DFT results

We ran DFT (PBEsol) on LaCdIn2Al4 (P4/mmm) (+1.5% uniaxial strain along [110]) and found that its N(E) within ~0.2 eV of E$_F$ is 0.359 states/eV per atom, its strain-induced change in total energy is 0.589 meV atom⁻¹ and its σ (uniaxial, tension positive) is 0.550 GPa. When Ni$_2$AgAl$_3$ (P3m1) is calculated with DFT (PBEsol), the atomic volume is 14 A^3/atom.